First-principles data

[one-shot HSE06 on r2SCAN+rVV10 orbitals and geometries] a free-standing (001) film of 6 cation layers cut from anatase (I41/amd) TiO2, 2×2 cell, with 6 HF taken up on each face per 57 Å² cell (remark: this method missed its lab check; some molecules are loosely bound and turn easily; sensitive to the arrangement of H; the k-mesh can miss a band edge): bulk-referenced ionization potential (average of the two surfaces) = 8.56 eV
[GGA-PBEsol] amorphous Si3N4 surface terminated with 4.3 NH2 and 4.3 NH groups per nm², band of the antisymmetric N-H stretch of hydrogen-bonded NH2 bonded to Si (one mode per cell), lateral cell size 1.2 nm² (remark: not checked against measurements; one small patch, and a learned potential made the glass): infrared intensity I_⊥ (per cell, field perpendicular to the surface plane) = 2.1 km/mol
[rev-vdW-DF2] Au adatom on free-standing monolayer 2H-MoTe2 (remark: a further charge may be stable): preferred charge state when the Fermi level lies at the middle of the band gap = 0.00 e
[r²SCAN] low-density amorphous InGaZnO4 (5.53 g/cm³), O atom (bonded to 1 In, 1 Ga and 1 Zn; 2.99 Å from the defect) at interstitial H (charge -1; as a hydroxyl; nearest metals Zn at 2.5 Å, Ga at 2.6 Å, In at 2.7 Å, Zn at 2.8 Å and Ga at 3.0 Å) (remark: such values missed their lab check; a learned potential made the glass; the structure isn't a minimum in HSE06; metals trap two of the electrons, and in HSE06 such forms are almost never as stable as charge +1; includes a lasting rearrangement of the glass): C_Q (e²qQ/h) of ¹⁷O = 4.35 MHz, quadrupolar asymmetry parameter η_Q = 0.27
[PBEsol on r2SCAN geometries] Ru (No. 194), Mn substituting for Ru at the unstable stacking fault for 1/3[-12-10] slip on (10-10) (remark: not checked against measurements; this method finds another magnetic state): ΔE_seg (site adjacent to the fault plane, nearest position, negative = segregation favored) = 0.005 eV, ΔE_seg (most favorable site near the fault, negative = segregation favored) = -0.124 eV
[r2SCAN+rVV10//rev-vdW-DF2] SiH3SiH2SiH2 adsorbed on the silicon-terminated (112) face of tetragonal MoSi2 already carrying 16.9 silicon adatoms per square nanometer, simulation cell of 1.24 nm² in the surface plane (remark: the same calculation in rev-vdW-DF2 missed its lab check on clean surfaces; the surface itself rearranges; the layer rearranges into a lower form than its reference; the layer has a lower arrangement that the search missed): reaction energy of formation from gaseous SiH4 and gaseous H2 = -1.14 eV, adsorption energy difference from the bare surface (positive if weaker) = -0.09 eV
[RPBE//r2SCAN+rVV10] Cl adsorbed on clean AlN(10-10), coverage 8.6 nm⁻², lateral cell area of 0.93 nm² (remark: a rebuilt layer, which a real surface needn't reach): vacuum level shift relative to the unmodified surface, referenced to the electrostatic potential deep in the slab = 2.23 eV
[PBEsol ΔSCF on r2SCAN+rVV10 geometries] clean monoclinic HfO2(-111) surface, Si atom (in SiH3; bonded to 3 H, and to O of the surface) of reacted Si2H6 (split into SiH3 (on O) and SiH3 (on Hf)), adsorbed at a surface density of 0.76 × 10¹⁴ per cm² (remark: not checked against measurements; other products may be lower): Si 2p3/2 binding energy shift relative to Si bonded to 3 H and Si in gas-phase Si2H6 = 0.21 eV
[HSE06 (relaxed in HSE06)] substitutional fluorine impurity (F_O) in amorphous In-Ga-Zn-O of composition In:Ga:Zn = 2:1:3, O position, pre-defect bond distances (Å): 1.86 (Ga), 1.99 (Zn), 2.07 (Zn), 2.24 (In) (remark: a learned potential made the glass; not checked against measurements; one site in one model): O vacancy filling energy relative to ½F2 (q = 0 empty, q = +1 filled, E_F at the CBM, negative if exothermic) = -3.29 eV
[CCSD(T)//ωB97X-D3(BJ)] bimolecular gas-phase exchange MoBr4 + AlCl3 → MoBr3Cl + AlBrCl2 (remark: not checked against measurements): molar reaction enthalpy Δ_rH at T = 298 K = 11.4 kJ/mol
[rev-vdW-DF2] a 2-atom W cluster on bare wurtzite ZnO(10-10), lowest form found, unreacted with the surface (remark: the same calculation in r2SCAN+rVV10 missed its lab check; rests on an intact structure that is metastable against reacting with the surface): E_b = [n E_adatom/slab − E_cluster/slab − (n − 1) E_slab]/n = 2.07 eV, adatom detachment energy (one atom, final state an isolated adatom) = 4.14 eV, formation energy per atom with respect to bulk metal = 3.68 eV, cohesive energy per atom of the adsorbed cluster, including its bonding to the surface, vs. free atoms (positive = bound) = 5.05 eV
[harmonic transition-state theory on r2SCAN+rVV10//rev-vdW-DF2] reaction CH3CH2C(O)CHCHCHCH* + O* → CH3CHC(O)CHCHCHCH* + OH* on the Rh(111) surface (remark: the same calculation in rev-vdW-DF2 missed its lab check on barriers; the barrier may be too low, as DFT didn't follow the whole path; the slab's lower magnetic state isn't used): log10 k_fwd (s⁻¹ per site, unit coverages) at 200 °C = 3.6, log10 k_fwd (s⁻¹ per site, unit coverages) at 300 °C = 5.2, log10 k_fwd (s⁻¹ per site, unit coverages) at 400 °C = 6.3, log10 of the reverse rate constant in s⁻¹ at 300 °C, per site at unit coverages = 2.2
[GGA-PBEsol] α-cristobalite SiO2(101) surface with 4.9 single silanol groups per nm², band of the bend of OH bonded to Si (the lower in wavenumber of 2 such; one mode per cell) at the reacting site before the step O-H* + Hf(OMe)4 → O-Hf(OMe)3* + MeOH, lateral cell size 1.6 nm² (remark: such values missed their lab check in r2SCAN+rVV10): harmonic frequency = 923 1/cm
[r2SCAN ΔSCF on r2SCAN+rVV10 geometries] Si-terminated bare CoSi2(111) surface (outermost trilayer Si-Co-Si), Cl atom (bonded to In) of intact adsorbed InCl3, adsorbed at a surface density of 0.91 × 10¹⁴ per cm² (remark: not checked against measurements; at best metastable, as a reacted form is lower): Cl 2p3/2 CLS in the initial-state approximation, relative to Cl bonded to In in gas-phase InCl3, after addition of the adsorbate-free slab's work function = -0.53 eV
[r2SCAN with HSE06 band edges] ferroelectric orthorhombic ZrO2, substitutional Cl on the O site (Cl_O), at the 4a Wyckoff position, nearest neighbours 3 Zr + 1 O, d_avg = 2.23 Å, Δμ_i = 0 for all exchanged species, referenced to the pure elements (remark: not converged with the cell's size; not checked against measurements): E_form (E_F at midgap) = 3.51 eV, favoured charge state with the Fermi energy at the middle of the band gap = 1 e
[r²SCAN] amorphous In-Ga-Zn oxide (In:Ga:Zn = 1:3:2), Zn atom (bonded to 4 O; 3.69 Å from the defect) at an O vacancy (charge 0; the missing O was bonded to 1 Ga and 3 Zn; nearest metals Zn at 1.4 Å, Ga at 1.6 Å, Zn at 2.0 Å, Zn at 2.0 Å and Ga at 3.1 Å) (remark: not checked against measurements; a learned potential made the glass; with the core hole its sign may differ): initial-state zinc 1s core-electron binding energy minus its mean value in the film without defects = 0.52 eV, initial-state ΔBE(Zn 1s) vs. the same atom without the defect = -0.03 eV